DFT results

| formula | space group | system | functional | E_vac − E_F [eV] |
|---|---|---|---|---|
| (010)-oriented Sc3As2S surface | Immm | - | r2SCAN | 3.36 |
| BaNi2P4 | Cccm | (001) surface, no spin | r2SCAN | 2.75 |
| (110)-oriented half-Heusler NiZnSb surface | - | non-spin-polarized | r2SCAN | 4.69 |
| rock-salt YP | Fm-3m | (100) surface | r2SCAN | 4.05 |
| (111)-oriented BaZnIn6 surface | P4/mmm | - | r2SCAN | 3.90 |
| (131)-oriented HfAlSi surface | Cmcm | - | r2SCAN | 4.02 |
| (0001)-oriented V3Re4N5 surface | P-6m2 | - | PBEsol | 5.89 |
| (0001)-oriented Nb4C2SeCl2 surface | R3m | - | r2SCAN+rVV10 | 4.31 |